Simulation summary

* YAuAgAl [F$\bar{4}$3m, #216], neutral Ag on the Al site, 32-atom cell, chemical potentials of the pure elements: DFT (PBEsol) ΔE$_{f}$ 0.6 eV
* Sn$_{2}$PtSe$_{6}$ [P$\bar{3}$1m, #162], neutral Pt on the Sn site, 27-atom cell, chemical potentials of the pure elements: SOGGA (remark: doubtful: it includes the strain energy of another functional's geometry) ΔE$_{f}$ 0.1 eV
* TiRhCuAl [F$\bar{4}$3m, #216], neutral Al on the Ti site, 32-atom cell, chemical potentials of the pure elements: DFT-LDA (remark: doubtful: it includes the strain energy of another functional's geometry) ΔE$_{f}$ 0.2 eV
* HfZr$_{2}$Rh$_{2}$NiAl$_{3}$ [Cm, #8], neutral Hf on the Rh site, 27-atom cell, chemical potentials of the pure elements: MACE-MPA-0 (machine-learned potential) ΔE$_{f}$ 3.4 eV